DFT results

DD-r2SCAN run on 4H-SiC in P63mc, Ta dopant on a Si site, on the quasi-cubic site of Si, net spin 0 μB at charge +1 and 1 μB at charge 0 (remark: such values missed their lab check) finished: classical (Franck-Condon) emission energy for radiative electron capture at charge +1 = 0.51 eV, vertical photoionisation energy for electron release from charge state 0 = 1.24 eV, vertical emission energy for radiative hole capture at charge state 0 = 2.27 eV, vertical hole photoionization energy of the defect in charge state +1 = 3.00 eV
HSE06 run on monoclinic HfO2 in P21/c, As on O's site, on the O site with 3 Hf neighbours at a mean 2.08 Å, net spin 1 μB at charge 0 and 0 μB at charge -1 (remark: one charge is never the lowest (negative U); such energies were too low in their lab check) finished: classical (Franck-Condon) emission energy for radiative electron capture at charge 0 = 1.29 eV, vertical photoionisation energy for electron release from charge state -1 = 3.17 eV
DD-r2SCAN run on hexagonal La2O3 in P-3m1, Al on La's site, net spin 0 μB at charge 0 and 1 μB at charge -1 (remark: depends on the cell's size; the host also self-traps holes; such values missed their lab check) finished: vertical emission energy for radiative hole capture at charge state -1 = 4.23 eV
HSE06 run on wurtzite GaN in P63mc, defect pair of a N-site vacancy and a Sc dopant on a Ga site, net spin 1 μB at charge +2 and 0 μB at charge +1 (remark: such energies were too low in their lab check) finished: classical (Franck-Condon) emission energy for radiative electron capture at charge +2 = 1.94 eV, vertical hole photoionization energy of the defect in charge state +2 = 1.27 eV
DD-r2SCAN run on α-Al2O3, Br dopant on an O site, net spin 0 μB at charge +5 and 1 μB at charge +4 (remark: it has rearranged away from the named sites; one charge is never the lowest (negative U); an unsure charge correction; such values missed their lab check) finished: classical (Franck-Condon) emission energy for radiative electron capture at charge +5 = 5.73 eV, vertical hole photoionization energy of the defect in charge state +5 = 4.42 eV
DD-r2SCAN run on monoclinic ZrO2, Al dopant on a Zr site, net spin 1 μB at charge 0 and 0 μB at charge -1 (remark: the same atoms are lower as another defect; such values missed their lab check) finished: classical (Franck-Condon) emission energy for radiative electron capture at charge 0 = 3.14 eV
HISS run on β-Si3N4, antisite N on the Si sublattice, net spin 1 μB at charge -2 and 0 μB at charge -3 (remark: such values missed their lab check) finished: classical (Franck-Condon) emission energy for radiative electron capture at charge -2 = 0.32 eV, vertical photoionisation energy for electron release from charge state -3 = 4.35 eV, vertical emission energy for radiative hole capture at charge state -3 = 2.28 eV, vertical hole photoionization energy of the defect in charge state -2 = 6.31 eV
HISS run on diamond cubic Si in Fd-3m, Re substitutional, net spin 1 μB at charge 0 and 0 μB at charge -1 (remark: such values missed their lab check) finished: classical (Franck-Condon) emission energy for radiative electron capture at charge 0 = 0.60 eV, vertical photoionisation energy for electron release from charge state -1 = 0.72 eV, vertical emission energy for radiative hole capture at charge state -1 = 0.70 eV, vertical hole photoionization energy of the defect in charge state 0 = 0.82 eV
HISS run on wurtzite AlN, antisite N on the Al sublattice, net spin 2 μB at charge -2 and 1 μB at charge -3, in a metastable form at charge -3 (remark: such values missed their lab check) finished: classical (Franck-Condon) emission energy for radiative electron capture at charge -2 = 0.24 eV, vertical photoionisation energy for electron release from charge state -3 = 3.48 eV, vertical emission energy for radiative hole capture at charge state -3 = 3.14 eV, vertical hole photoionization energy of the defect in charge state -2 = 6.38 eV
HISS run on HfZrO4 in Pc, W on Hf's site, net spin 2 μB at charge -2 and 1 μB at charge -3 (remark: one charge is never the lowest (negative U); the host also self-traps holes; such values missed their lab check) finished: vertical emission energy for radiative hole capture at charge state -3 = 4.44 eV
HISS run on zinc-blende GaP, W dopant on a Ga site, net spin 2 μB at charge +1 and 1 μB at charge 0 (remark: such values missed their lab check) finished: classical (Franck-Condon) emission energy for radiative electron capture at charge +1 = 1.18 eV, vertical photoionisation energy for electron release from charge state 0 = 1.37 eV, vertical emission energy for radiative hole capture at charge state 0 = 1.17 eV, vertical hole photoionization energy of the defect in charge state +1 = 1.36 eV
HISS run on InGaZnO4 in P2/m, P on O's site, with its cations ordered, on the O site with 3 In + 1 Zn neighbours at a mean 2.12 Å, net spin 1 μB at charge +6 and 0 μB at charge +5 (remark: it has rearranged away from the named sites; one charge is never the lowest (negative U); an unsure charge correction; such values missed their lab check) finished: classical (Franck-Condon) emission energy for radiative electron capture at charge +6 = 1.94 eV, vertical hole photoionization energy of the defect in charge state +6 = 2.10 eV
DD-r2SCAN run on β-Ga2O3 in C2/m, As on O's site, on the O site with 4 Ga neighbours at a mean 2.01 Å, net spin 0 μB at charge +5 and 1 μB at charge +4 (remark: it has rearranged away from the named sites; the same atoms are lower as another defect; one charge is never the lowest (negative U); an unsure charge correction; the host also self-traps holes; such values missed their lab check) finished: vertical emission energy for radiative hole capture at charge state +4 = 0.95 eV
HISS run on α-quartz SiO2, defect pair of an O-site vacancy and a Hf dopant on a Si site, net spin 0 μB at charge +2 and 1 μB at charge +1, in a metastable form at charge +2 (remark: one charge is never the lowest (negative U); such values missed their lab check) finished: classical (Franck-Condon) emission energy for radiative electron capture at charge +2 = 3.07 eV, vertical hole photoionization energy of the defect in charge state +2 = 5.90 eV
HISS run on zinc-blende Si0.5Ge0.5, Mn dopant on a Si site, an ordered alloy, net spin 3 μB at charge 0 and 4 μB at charge -1 (remark: may be a broken-symmetry spin state; such values missed their lab check) finished: classical (Franck-Condon) emission energy for radiative electron capture at charge 0 = 0.76 eV, vertical photoionisation energy for electron release from charge state -1 = 0.98 eV, vertical emission energy for radiative hole capture at charge state -1 = 0.37 eV, vertical hole photoionization energy of the defect in charge state 0 = 0.59 eV